Crystal, Symmetry, System, Functional, Remark, Result
Ba2SrV3O9, P-3m1, -, PBEsol, "doubtful: the k-mesh, or the interpolation on it, may be too coarse", spin polarization P close to the Fermi level 9.34 %; largest on-site spin moment 0.147 Bohr magnetons
Hg2Zn3S4Se, I-4m2, -, r²SCAN+D3(BJ)-ATM+SOC, doubtful: it includes the strain energy of another functional's geometry, formation enthalpy -0.68 eV per atom
AgInTiS3, -, "(010) thin film, thickness: approx. 8 Å, indexing: ordered cell, substitution: Li for outermost In", r2SCAN, -, ionisation energy 4.57 eV
(001) Nb2Ru surface, I4/mmm, 9.6 Å thick layer, HSE06, -, workfunction 4.12 eV
(110) Cu3BiS4 surface, Pmn21, 9.9 Å thick layer, r2SCAN, -, calculated VBM–CBM gap 0.00 eV
(100) TiCo surface, Pnma, 7.8 Å thick layer, HSE06, -, DOS within ~0.2 eV of EF 0.511 states/eV per atom
RbMnVCl6, P312, -, PBEsol, -, DOS within ~0.2 eV of EF 0.769 states/eV per atom; spin polarization P close to the Fermi level 100 %; polycrystalline shear modulus in the Voigt-Reuss-Hill approximation 8.36 GPa; isotropic Young's modulus in the Voigt–Reuss–Hill (VRH) scheme 21.92 GPa; second-order elastic constant C11 40.10 GPa; second-order elastic constant C12 16.97 GPa
(10-11) Ti2PdCu2Zn2 surface, R-3m, 3.6 Å thick layer, HISS, doubtful, workfunction 3.51 eV